First-principles data

r²SCAN gives Al(IO$_3$)F$_2$ [P6$_3$, #173] a V/N of 16.1 Å3/atom.